r2SCAN+rVV10 run on CWZr [Pm] (remark: doubtful: it includes the strain energy of another functional's geometry) finished: configurational energy (Ima2 ordering taken as zero) = -21.14 meV per atom